First-principles data

Compound & Space group & System & Functional & Result & experimental value \\
\hline
(As4S5)(As4S4Cl2) & P1 & - & r2SCAN+D4 & density 2.93 g/cm^3; decomposition energy (negative if stable) 48 meV/atom & - \\
shandite-type Ni$_{3}$S$_{2}$Sn$_{2}$ & R-3m, No. 166 & - & r2SCAN & density 6.95 g/cm^3; decomposition energy (negative if stable) 0 meV/atom; crystal binding energy relative to isolated atoms 4.16 eV/atom; N(E$_{F}$) 0.40 per eV per atom & density 6.97 g/cm³ (rhombohedral, calculated from X-ray cell) \\
LaAgZn3 & I4mm & - & r2SCAN & density 7.26 g/cm^3; decomposition energy (negative if stable) 40 meV/atom; crystal binding energy relative to isolated atoms 2.53 eV/atom; N(E$_{F}$) 0.81 per eV per atom & - \\
Ba2MnScO5 & Pbam & - & r2SCAN+U & density 5.62 g/cm^3; decomposition energy (negative if stable) 18 meV/atom & - \\
EuAsO4 & I41/amd & - & r2SCAN+rVV10 & density 5.91 g/cm^3; decomposition energy (negative if stable) 26 meV/atom; crystal binding energy relative to isolated atoms 5.16 eV/atom & - \\
CdFeS$_{2}$ & R-3m, No. 166 & - & r2SCAN & density 5.34 g/cm^3; decomposition energy (negative if stable) 163 meV/atom; crystal binding energy relative to isolated atoms 3.43 eV/atom & - \\
AgBiCs$_{2}$F$_{11}$ & P1, No. 1 & - & r2SCAN+rVV10 & density 4.76 g/cm^3; decomposition energy (negative if stable) 56 meV/atom; crystal binding energy relative to isolated atoms 3.20 eV/atom & - \\
CaLu$_{2}$Te$_{4}$ & C2/m, No. 12 & - & r2SCAN+rVV10 & density 6.37 g/cm^3; crystal binding energy relative to isolated atoms 4.70 eV/atom & CaLu2Te4 (rhombohedral): density 6.42 g/cm³ \\
calcite-type CO$_{3}$Zn & - & - & r2SCAN & density 4.46 g/cm^3; decomposition energy (negative if stable) -101 meV/atom; crystal binding energy relative to isolated atoms 5.10 eV/atom & density 4.4 g/cm³ (298 K) \\
CoGa$_{5}$Mg & P4/mmm, No. 123 & - & r2SCAN & density 6.42 g/cm^3; decomposition energy (negative if stable) 67 meV/atom; crystal binding energy relative to isolated atoms 3.05 eV/atom; N(E$_{F}$) 0.38 per eV per atom & - \\
CeGa$_{2}$Ru$_{3}$ & P6/mmm, No. 191 & - & r2SCAN & density 9.34 g/cm^3; decomposition energy (negative if stable) 96 meV/atom; crystal binding energy relative to isolated atoms 5.11 eV/atom; N(E$_{F}$) 1.27 per eV per atom & - \\
EuCl2 & Fm-3m & - & r2SCAN & density 4.42 g/cm^3; decomposition energy (negative if stable) 8 meV/atom; crystal binding energy relative to isolated atoms 4.34 eV/atom & EuCl2 (orthorhombic, Pnma): density 4.86 g/cm³ \\
HfFe2Si2 & Pbcm & no spin & PBE & density 8.82 g/cm^3; crystal binding energy relative to isolated atoms 5.71 eV/atom; N(E$_{F}$) 0.62 per eV per atom & - \\
Br$_{2}$CdXe$_{2}$ & R-3m, No. 166 & - & r2SCAN+D4 & density 4.46 g/cm^3; decomposition energy (negative if stable) 17 meV/atom & - \\
Cl$_{6}$KTa & P312, No. 149 & - & r2SCAN & density 2.79 g/cm^3; decomposition energy (negative if stable) 24 meV/atom; crystal binding energy relative to isolated atoms 3.85 eV/atom & - \\
NaTlO & P63mc & - & r2SCAN & density 6.68 g/cm^3; decomposition energy (negative if stable) 15 meV/atom & - \\
ordered Hf$_{0.5}$Ti$_{0.5}$Mo$_{2}$ & F-43m, No. 216 & - & PBE & density 9.61 g/cm^3; crystal binding energy relative to isolated atoms 6.23 eV/atom; N(E$_{F}$) 0.54 per eV per atom & - \\
C$_{4}$Ta$_{3}$W$_{2}$ & R-3m, No. 166 & spin-restricted & r2SCAN & density 15.32 g/cm^3; crystal binding energy relative to isolated atoms 8.25 eV/atom; N(E$_{F}$) 0.325 per eV per atom & - \\
BrFeGeO$_{3}$ & R-3, No. 148 & - & r2SCAN+rVV10 & density 3.74 g/cm^3; decomposition energy (negative if stable) 102 meV/atom; crystal binding energy relative to isolated atoms 4.65 eV/atom & - \\
AgGaI$_{4}$ & Pmn2$_{1}$, No. 31 & - & r2SCAN+rVV10 & density 5.04 g/cm^3; decomposition energy (negative if stable) -29 meV/atom; crystal binding energy relative to isolated atoms 2.48 eV/atom & - \\
Li2CuNbO4 & Cmcm & no spin & r2SCAN & density 3.93 g/cm^3; crystal binding energy relative to isolated atoms 5.29 eV/atom & - \\
BCa$_{2}$N$_{5}$ & I-4m2, No. 119 & - & r2SCAN & density 2.32 g/cm^3; decomposition energy (negative if stable) 60 meV/atom; crystal binding energy relative to isolated atoms 5.11 eV/atom & - \\
Ag12Te5S2 & P6/mmm & - & PBE & density 7.53 g/cm^3; decomposition energy (negative if stable) 50 meV/atom; crystal binding energy relative to isolated atoms 2.56 eV/atom; N(E$_{F}$) 0.24 per eV per atom & - \\
Co3NiAlSi3 & R3 & - & r2SCAN & density 6.61 g/cm^3; decomposition energy (negative if stable) 26 meV/atom; crystal binding energy relative to isolated atoms 5.06 eV/atom; N(E$_{F}$) 0.12 per eV per atom & - \\
BeN$_{4}$Si$_{2}$Sr & P-62c, No. 190 & - & r2SCAN & density 3.60 g/cm^3; decomposition energy (negative if stable) -49 meV/atom; crystal binding energy relative to isolated atoms 5.70 eV/atom & - \\
KLi4Br5 & P21 & - & r2SCAN+rVV10 & density 2.81 g/cm^3; crystal binding energy relative to isolated atoms 3.23 eV/atom & - \\
Bi2Si3O9 & R3 & - & PBE & density 4.19 g/cm^3; decomposition energy (negative if stable) 83 meV/atom; crystal binding energy relative to isolated atoms 5.52 eV/atom & - \\
CuLiS & F-43m, No. 216 & - & r2SCAN & density 4.03 g/cm^3; decomposition energy (negative if stable) 29 meV/atom; crystal binding energy relative to isolated atoms 3.65 eV/atom & - \\
CdCsSe$_{3}$Y & Cmcm, No. 63 & - & r2SCAN+rVV10 & density 5.09 g/cm^3; decomposition energy (negative if stable) -7 meV/atom; crystal binding energy relative to isolated atoms 4.04 eV/atom & density 5.114 g/cm³ (orthorhombic, 153 K, calculated from X-ray cell) \\
Ba2VSi2O7I & P4bm & - & r2SCAN+U & density 4.92 g/cm^3; decomposition energy (negative if stable) 65 meV/atom & - \\
CoZr$_{2}$ & I4/mcm, No. 140 & - & r2SCAN & density 7.25 g/cm^3; N(E$_{F}$) 0.88 per eV per atom & - \\
Cl$_{9}$Cs$_{3}$MgMn$_{2}$ & R3m, No. 160 & - & r2SCAN+U+rVV10 & density 3.47 g/cm^3; decomposition energy (negative if stable) 2 meV/atom & - \\